Simulation summary

Task: estimate the r2SCAN meta-GGA result for the CMo2Si(11-20) surface (P-6m2, no. 187) (7.4 Å thin film).
Answer: surface energy per unit area 2.5 J m-2

Task: estimate the mBEEF result for the FePtSc2(110) surface (P4/mmm, no. 123) (11.2 Å thin film) (remark: doubtful: it includes the strain energy of another functional's geometry).
Answer: surface energy per unit area 1.7 J m-2

Q: What does DFT (PBEsol) give for the (010) surface of InAuAs2 (C2/m) (5.5 Å film)?
A: The surface energy per unit area is 0.9 J m-2.

Q: What does optB88-vdW give for the AuBaGa2Mg(010) surface (Imm2, no. 44) (11.4 Å thin film) (remark: doubtful: it includes the strain energy of another functional's geometry)?
A: The surface energy per unit area is 0.9 J m-2.

Q: What does r2SCAN+SOC give for the Ag2Ba3Sn2(010) surface (C2/m, no. 12) (9.9 Å thin film) (remark: doubtful: it includes the strain energy of another functional's geometry)?
A: The surface energy per unit area is 0.6 J m-2.

Q: What does r2SCAN meta-GGA give for the Co5FeNi2(100) surface (I4/mmm, no. 139) (5.2 Å thin film)?
A: The surface energy per unit area is 2.4 J m-2.

Q: What does r2SCAN meta-GGA give for the B2FeMn2(101) surface (P4/mbm, no. 127) (6.4 Å thin film) (remark: doubtful)?
A: The surface energy per unit area is 3.0 J m-2.

Task: estimate the HSE06 hybrid DFT result for the (110) surface of BaAg3Sb2 (C2/m) (4.4 Å film) (remark: doubtful: it includes the strain energy of another functional's geometry).
Answer: surface energy per unit area 0.5 J m-2

Task: estimate the SOGGA result for the (100) surface of ZnInNO (Pca21) (14.7 Å film) (remark: doubtful: it includes the strain energy of another functional's geometry).
Answer: surface energy per unit area 1.2 J m-2

Q: What does DFT (PBEsol) give for the (110) surface of Mg4Ga2N (I41/amd) (7.5 Å film)?
A: The surface energy per unit area is 1.3 J m-2.

Q: What does DFT (PBEsol) give for the Au3BiInSb(010) surface (P2_1/m, no. 11) (6.1 Å thin film)?
A: The surface energy per unit area is 0.6 J m-2.

Q: What does r2SCAN meta-GGA give for the As3Cd2KZn2(11-20) surface (R-3m, no. 166) (8.4 Å thin film)?
A: The surface energy per unit area is 0.5 J m-2.

Task: estimate the r2SCAN meta-GGA result for the plutonium monoarsenide(001) surface (Fm-3m, no. 225) (11.5 Å thin film) (remark: doubtful: it includes the strain energy of another functional's geometry).
Answer: surface energy per unit area 0.7 J m-2

Task: estimate the DFT (PBEsol) result for the AgFO(010) surface (C2/m, no. 12) (9.6 Å thin film).
Answer: surface energy per unit area 0.1 J m-2

Q: What does DFT (PBEsol) give for the Co2Fe3Pt(10-10) surface (P-3m1, no. 164) (10.5 Å thin film)?
A: The surface energy per unit area is 2.4 J m-2.

Task: estimate the r2SCAN meta-GGA result for the BiTe4Tl5(100) surface (C2/m, no. 12) (9.6 Å thin film).
Answer: surface energy per unit area 0.1 J m-2

Task: estimate the DFT (PBEsol) result for the Br2Cl4K2S(101) surface (I4/m, no. 87) (22.7 Å thin film).
Answer: surface energy per unit area 0.1 J m-2

Task: estimate the DFT-LDA result for the Ag2F8Rh(001) surface (C2/m, no. 12) (8.7 Å thin film) (remark: doubtful: it includes the strain energy of another functional's geometry).
Answer: surface energy per unit area 0.4 J m-2

Q: What does r2SCAN meta-GGA give for the (100) surface of Bi2CuO4 (I4/mmm) (5.9 Å film)?
A: The surface energy per unit area is 0.8 J m-2.

Task: estimate the r2SCAN meta-GGA result for the O4RhSb(010) surface (P2_1/c, no. 14) (9.2 Å thin film).
Answer: surface energy per unit area 1.6 J m-2

Q: What does BLYP give for the Ge2Pd3Pt(001) surface (C2/c, no. 15) (3.8 Å thin film) (remark: doubtful: it includes the strain energy of another functional's geometry)?
A: The surface energy per unit area is 0.7 J m-2.

Task: estimate the r2SCAN meta-GGA result for the PtRh2Ru(100) surface (I-4m2, no. 119) (3.8 Å thin film).
Answer: surface energy per unit area 2.6 J m-2

Q: What does DFT-LDA give for the Co2Ge2Lu(100) surface (I4/mmm, no. 139) (5.8 Å thin film) (remark: doubtful: it includes the strain energy of another functional's geometry)?
A: The surface energy per unit area is 2.2 J m-2.

Q: What does r2SCAN-L give for the GeRh2SiSr(110) surface (P4/nmm, no. 129) (8.5 Å thin film) (remark: doubtful: it includes the strain energy of another functional's geometry)?
A: The surface energy per unit area is 1.0 J m-2.